Q: What does PBEsol ΔSCF on r²SCAN+rVV10 geometries give for a Ti atom (in Br2HOTi; bonded to O and 2 Br, and to 2 O of the surface) of the adsorbed product of the step O-TiBr3* + H2O → O-TiBr2(OH)* + HBr (earlier: TiBr4 binds at O-H and loses Br as HBr) on surface-hydroxylated anatase TiO₂(001) (4.7 OH_t/nm²) (coverage 0.78 per nm²) (remark: its lab check passed, but had no case like this; the real surface's full reconstruction is left out; the product may have lower forms; less sure for a transition metal in a compound)?
A: The Ti 2p3/2 BE shift from the substrate signal is -0.56 eV.

Task: estimate the r²SCAN ΔSCF on r²SCAN+rVV10 geometries result for a surface Ti atom (bonded to 5 N, and to N of the adsorbate; 0.2 Å above the adsorbate-free surface's top heavy atom) beside the adsorbed product of the step Zr(NEtMe)4 → Zr(NEtMe)3* + NEtMe* on bare TiN(100) (coverage 0.86 per nm²) (remark: its lab check passed, but had no case like this; the product may have lower forms).
Answer: Ti 2p3/2 BE shift from the substrate signal 0.52 eV, ΔBE_initial(Ti 2p3/2) vs. substrate peak 0.50 eV and relaxation contribution to the Ti 2p3/2 chemical shift with respect to the substrate peak 0.02 eV